h-BN, Be-vacancy pair (Be$_{B}$–V$_{N}$), at the measured lattice, charge 0, atom: B with 2 N at 1.43 to 1.45 Å, 1.4 Å from the defect by HSE06 ΔSCF on r2SCAN geometries (remark: such values missed their lab check, which had only other elements) -> B 1s core-level shift relative to the perfect crystal 0.46 eV